First-principles data

amorphous SiO2 with 1.4 free OH per nm², etch step (*O)2SiF2 + HF(g) + HF(g) → (*O)SiF3 + *OH + HF(g) (HF breaking the Si-O back bond, with a second HF as the proton's relay; once the site has reacted with 1 HF), at the Si that starts bonded to F at 1.58, F at 1.58, O at 1.59 and O at 1.60 Å, whose 1.60 Å bond breaks, 1.45 nm² cell / transition-state theory on HSE06-D3(BJ)//r²SCAN+rVV10 with a CCSD(T) cluster correction (remark: r2SCAN+rVV10 missed its lab check on barriers; a lower adsorbed state, with the proton already passed, may exist; one patch of a glass that a learned potential made; one site of one small amorphous model; the surface is metastable, as it has a lower form) / log10 of the rate constant of crossing the barrier in s⁻¹ (from the adsorbed state, 25 °C): -1.5 / log10 of the rate constant of crossing the barrier in s⁻¹ (from the adsorbed state, 250 °C): 4.1 / log10 of the rate constant of crossing the barrier in s⁻¹ (from the adsorbed state, 600 °C): 7.0